At the rev-vdW-DF2 level, Sc6Ag5Sn(001) (Immm, orthorhombic) (14.4 Å film) shows a density of states within about 0.2 eV of the Fermi level of 1.032 states/eV per atom.
According to DFT (PBEsol), La3CoGa3Sn2(10-10) (P-62m, hexagonal) (6.4 Å film) has a surface energy of 0.8 J/m².
At the DFT (LDA) level, neutral H_i in Hf2Se3 (R-3, rhombohedral) (30-atom cell) shows a density of states within about 0.4 eV of the Fermi level of 0.421 states/eV per atom.
At the DFT (r2SCAN) level, neutral V_Ir (next to 8 Co and 4 Ni) in Ir2RhCo4Ni (P4/mmm, tetragonal) (32-atom cell) shows a density of states within about 0.4 eV of the Fermi level of 0.921 states/eV per atom, a spin polarisation near the Fermi level of -50.02 %, a net spin moment of the cell of 45.57 μB and a largest spin moment on one atom of 2.192 μB.
According to vdW-DF-cx, a neutral Ca vacancy in Ca2PdIn (P4/mmm) (32-atom cell) has a density of states within about 0.4 eV of the Fermi level of 0.485 states/eV per atom.
At the DFT (LDA) level, a (001) film of LiCaAs (about 8 Å thick) shows an ionization potential of 2.9 eV.
At the DFT (r2SCAN) level, C_Ge in GeSi5 (P2, monoclinic) (1 in 8) shows a lattice constant a of 5.426 Å, a lattice constant b of 5.426 Å, a lattice constant c of 8.572 Å, a mean distance from the doped site to its 4 nearest neighbours of 2.005 Å and a change in volume per atom of -2.791 %.
At the SevenNet-0 (machine-learned potential) level, Zr substituting for Ti (site 4 of 4) in HfTi7N8 (C2/m) (1 in 21) shows a substitution energy of 0.4 eV.